DFT results

Within ωB97M-V//ωB97X-D3(BJ), H⁻ formation from gas-phase GaH(OH)2⁻ by neutral loss of Ga(OH)2 (remark: not checked against measurements) is found to have a 0 K dissociation energy of 2.83 eV.
The band of the scissor of CH2 bonded to C and N (mixed with the antisymmetric deformation of CH3 bonded to C; antisymmetric deformation of CH3 bonded to N; 2 modes per cell) at the reacting site after the step Hf(NEtMe)4 → Hf(NEtMe)3* + NEtMe* on bare p(2x2) Si(100) slab with buckled Si–Si dimers (1.2 nm² cell) was studied in GGA-PBEsol (remark: not checked against measurements; the product may have lower forms), where its IR band intensity per simulation cell (electric field along the surface normal) equals 4.2 km/mol.
Br-atom loss on electron ionization of gaseous SO2Br (products: SO2⁺ + Br + 2 e⁻) was studied in r2SCAN-D4//ωB97X-D3(BJ) (remark: not checked against measurements), where its thermochemical threshold E_th(0 K) equals 12.48 eV.
An In atom (bonded to 5 O at 2.07 to 2.26 Å) in amorphous In2O3 (a-In2O3) (defect-free, quenched sample 1) was studied in r2SCAN meta-GGA (remark: such values missed their lab check, which had only other elements; a learned potential made the glass), where its ¹¹⁵In quadrupole coupling C_Q (eQV_zz/h) equals 174 MHz and its EFG tensor asymmetry equals 0.79.
Within RPBE//rev-vdW-DF2, CH3CH2CH2CH2/NbSi2(10-12) (Si-terminated) (remark: the same calculation in rev-vdW-DF2 missed its lab check) is found to have a reaction energy of formation from gaseous CH4 and gaseous H2 of 2.81 eV.
SiBr2 on Mo(111) was studied in detailed balance with unit sticking on optB88-vdW//rev-vdW-DF2 (remark: the same calculation in rev-vdW-DF2 missed its lab check on binding energies), where its desorption rate constant at 200 °C, log10(k/s⁻¹) equals -21.7, its desorption rate constant at 300 °C, log10(k/s⁻¹) equals -15.0 and its desorption rate constant at 400 °C, log10(k/s⁻¹) equals -10.4.
A Ga atom (bonded to 4 O; 3.86 Å from the defect) at an O vacancy (charge 0; the missing O was bonded to 3 Ga; nearest metals Ga at 1.1 Å, Ga at 1.7 Å, Ga at 2.6 Å, Ga at 3.1 Å and Ga at 3.5 Å) in amorphous Ga2O3 was studied in r2SCAN meta-GGA (remark: such values missed their lab check; a learned potential made the glass), where its ⁷¹Ga quadrupole coupling constant (C_Q) equals -13.5 MHz and its EFG tensor asymmetry equals 0.50.
Si2H6 on clean Ta(110) (coverage 0.81 per nm², reacted: split into Si2H2 (on Ta) and 4 × H (on Ta), 4 Si-H bonds opened) was studied in r2SCAN+rVV10, where its shortest Si_ads–Ta_surf bond distance equals 2.53 Å and its shortest H_ads–Ta_surf bond distance equals 1.98 Å.